First-principles data

[r²SCAN] Sc4RhZn2In in R-3m: formation energy = -0.59 eV atom⁻¹
[r2SCAN+rVV10] Br6 Ir1 Na1 Rb1 in P312: energy separation to the next valence band of the same spin = 0.03 eV
[r²SCAN] Np1 O8 Pb1 Sc2 in Cmmm: volume per atom = 13.1 Å³/atom
[HSE] Cl6 H8 N2 Nb1 in Fm-3m: magnitude of the largest Nb magnetic moment within atomic spheres = 0.64 μB
[HSE] Zn(NH3)CO3 in Pna21: calculated Eg = 5.80 eV
[r²SCAN] Nb1 Ti9 Zn2 in P4/mmm: magnitude of e²qQ/h at the Zn site = 2.65 MHz, Zn NQR frequency ν_NQR (highest line) = 0.794 MHz
[r2SCAN+U] Li2 Mg3 Mn1 O6 in C2/m: effective mass of electrons at an angle of 9° to [101] = 0.71 mₑ, electron m* (∥ b) = 3.0 mₑ, effective mass of electrons at an angle of 8° to [10−1] = 8.0 mₑ
[r2SCAN+rVV10] Sr3CeTh2As6 in C2/m: As 4s PDOS per atom integrated over occupied states = 1.6, occupied As 4s band center relative to the valence band maximum = -9.34 eV, As 4p PDOS per atom integrated over occupied states = 4.1, occupied As 4p band center relative to the valence band maximum = -1.31 eV
[r²SCAN] Cr3 Zr1 in R-3m: maximum ρλ over the transport axes = 41.1 ×10⁻¹⁶ Ω m², transport spin polarization Pt = -4 %
[r2SCAN+rVV10] C5H6N2O2S in P-1: electron effective mass m* = 2.60 mₑ
[r2SCAN+U shifted to the HSE06 gap] Bi3 La1 Ni4 O12 in P1: calculated absorption onset energy minus bandgap = 0.15 eV, photon energy hν at the 10 per micron onset of direct absorption = 1.84 eV, optical absorption coefficient for vertical transitions at a wavelength of 589 nm = 15 per μm, ideal solar cell efficiency for a 0.5 μm thick absorber with direct absorption only = 24.6 %
[r²SCAN] Ru1 Sc2 Zn1 in P4/mmm: imaginary part of the interband dielectric function at 3 eV = 12, imaginary part of the interband dielectric function at 5 eV = 11